According to r2SCAN+U, MnVO(PO4) [P-1] (at 600 K) has a median free path (heat carriers) of 17 nm, a median speed (heat carriers) of 3.2 km/s and a median lifetime (heat carriers) of 4.8 ps.
According to r2SCAN+rVV10, MgCa$_{5}$Se$_{6}$ [C2/m] (temp. 300 K) has a median free path (heat carriers) of 39 nm, a median speed (heat carriers) of 2.6 km/s and a median lifetime (heat carriers) of 14 ps.
At the r2SCAN+rVV10 level, Ga$_{2}$Te$_{3}$ (gallium(III) telluride) [Imm2] (temp. 300 K) shows a median free path (heat carriers) of 27 nm, a median speed (heat carriers) of 1.5 km/s and a median lifetime (heat carriers) of 18 ps.
According to r2SCAN, CrO(SeO4) [P-1] (at 600 K) has a median free path (heat carriers) of 3.0 nm, a median speed (heat carriers) of 3.2 km/s and a median lifetime (heat carriers) of 1.1 ps.
According to r2SCAN, chalcopyrite silver gallium sulfide [I-42d] (temp. 300 K) has a median free path (heat carriers) of 14 nm, a median speed (heat carriers) of 1.6 km/s and a median lifetime (heat carriers) of 8.4 ps.
According to r2SCAN, NbP (niobium phosphide) [I4$_{1}$md] (temp. 300 K) has a median free path (heat carriers) of 140 nm, a median speed (heat carriers) of 3.9 km/s and a median lifetime (heat carriers) of 33 ps.
According to r2SCAN, ordered Mg$_{0.125}$Zn$_{0.875}$O [Cm] (temp. 300 K) has a median free path (heat carriers) of 160 nm, a median speed (heat carriers) of 2.7 km/s and a median lifetime (heat carriers) of 47 ps.
According to r2SCAN, CrBeSm$_{3}$S$_{7}$ [P6$_{3}$] (temp. 600 K) has a median free path (heat carriers) of 22 nm, a median speed (heat carriers) of 2.4 km/s and a median lifetime (heat carriers) of 7.3 ps.
According to r2SCAN, BaSrCu2O4 [Amm2] (at 600 K) has a median free path (heat carriers) of 7.0 nm, a median speed (heat carriers) of 2.6 km/s and a median lifetime (heat carriers) of 2.8 ps.
According to r2SCAN+rVV10, CaLaAsTe [R3m] (at 300 K) has a median free path (heat carriers) of 35 nm, a median speed (heat carriers) of 1.8 km/s and a median lifetime (heat carriers) of 17 ps.
According to r2SCAN, CrLa$_{2}$O$_{2}$Se$_{2}$ [P-1] (temp. 600 K) has a median free path (heat carriers) of 6.3 nm, a median speed (heat carriers) of 2.3 km/s and a median lifetime (heat carriers) of 2.8 ps.
According to r2SCAN+rVV10, CaAl2Se4 [Cccm] (at 600 K) has a median free path (heat carriers) of 7.1 nm, a median speed (heat carriers) of 2.3 km/s and a median lifetime (heat carriers) of 3.0 ps.